First-principles data

silicon (Si), tantalum substitutional (TaSi), charge +1, atom: Ta with 7 Si at 2.46 to 3.17 Å, part of the defect by r2SCAN ΔSCF (remark: such values missed their lab check, which had only other elements; one k-point can split like atoms by about 0.3 eV; the frozen core may make Ta's shifts 10 to 20% too large) -> initial-state term of ΔE_B(Ta 4f) (reference: interstitial Ta, defect charge -1) 2.00 eV